crystal  space group  case  method  remark  result
diamond cubic Si  Fd-3m  Te on Si's site next to interstitial Cl, charge +1, atom: Si with 3 Si at 2.33 to 2.37 Å and 1 Te at 2.54 Å, 2.5 Å from the defect  PBEsol ΔSCF on r2SCAN geometries  such values missed their lab check; one k-point can split like atoms by about 0.3 eV; the frozen core may make Si's shifts 10 to 20% too large  Si 2p core-level shift (CLS) referenced to the ideal bulk crystal 0.53 eV
F-43m phase of InP with Bi-for-P substitution at 6.25% of the P positions (doping level 1.2×10²¹ cm⁻³)  -  non-SOC calculation, ordered array of charge-neutral dopants, undoped r2SCAN+rVV10 cell parameters  r2SCAN  not checked against measurements  cell volume times rms matrix element of the dopant potential between conduction states separated by 1.07 Å⁻¹ and lying 0.81 eV from the band edge 28 eV Å³
amorphous Si$_3$N$_4$ film surface with NH$_2$ and NH site densities of 4.3 and 4.3 nm⁻², respectively  -  reaction N-H* + HfCp(NMe2)3 → N-Hf(C5H5)(NMe2)2* + HNMe2 (HfCp(NMe2)3 = (cyclopentadienyl)tris(dimethylamido)hafnium) at a full inhibitor layer of butylamine (bound by BuNH2 → C4H11N*; 1.7 per nm²), 10 Pa gas pressure, 1.16 nm² cell  transition-state theory on ωB97M-V//r2SCAN+rVV10  not checked against measurements; a spectator ligand has slipped on or left its metal; an unconfirmed saddle; its edge-sharing tetrahedra may be unusually reactive; one patch of a glass that a learned potential made; the separated products may be too high; the slab has a lower form; with estimated vibrations  log10 of the net turnover frequency in s⁻¹ at 150 °C, neglecting competing reactions -4.1; log10 of the net turnover frequency in s⁻¹ at 250 °C, neglecting competing reactions -4.2; log10 of the net turnover frequency in s⁻¹ at 350 °C, neglecting competing reactions -4.3
gaseous Ru(MeCp)(NH2)⁺  -  cation of: amido(methylcyclopentadienyl)ruthenium  ωB97M-V//ωB97X-D3(BJ)  -  ground state multiplicity M 2
clean (110) surface of RuAl  -  C atom (bonded to 3 H and N; one of 4 alike) of intact adsorbed SiH2(NMe2)2, θ = 1.00 nm⁻²  PBEsol ΔSCF on r2SCAN+rVV10 geometries  its lab check passed, but had no case like this; at best metastable, as a reacted form is lower  binding energy E$_b$ of the carbon 1s level with respect to the Fermi energy after calibration to one experimental line 285.08 eV
polar orthorhombic (Pca21) HfO2 with Lu on 12.5% of the cation sites and compensating vacancies on 3.12% of the O sites  -  stress-free, one quasi-random Hf28Lu4O62 cell, uniform polarization reversal with the polar and spacer layers swapping roles  r2SCAN  the same calculation in r2SCAN+rVV10 missed its lab check; real films switch at far lower fields  intrinsic E$_c$ from the steepest slope of the path (forward) 9.9 MV/cm; backward-switching intrinsic E$_c$, from the steepest gradient of the energy–polarization path 5.6 MV/cm
yttrium aluminum garnet (Y$_3$Al$_5$O$_{12}$)  -  C substitutional on Al, Wyckoff position 24d, coordinated by 4 O at an average distance of 1.77 Å  G0W0 from r2SCAN + r2SCAN relaxation energies  the host's gap may be too narrow; not converged with the cell's size; not checked against measurements  charge-state transition level (+1/-1) referenced to the VBM 5.65 eV
the reaction Al(C2H5)3* + TiBr4* → Al(C2H5)3Br* + TiBr3* on Al-terminated γ-TiAl(110)  -  -  optB88-vdW//rev-vdW-DF2  this method puts whole depositions too far uphill  ΔE$_r$ (each adsorbed species calculated separately) 0.23 eV